Calculated properties

rhombohedral HfTi2Ta2N5 in R3m, No. 160; LAK (remark: doubtful: it includes the strain energy of another functional's geometry); formation energy from the elements: -1.4 eV atom⁻¹
tetragonal In2MnTiTe4 in I-42m, No. 121; PET-OMat-S (machine-learned potential); formation energy from the elements: -0.3 eV atom⁻¹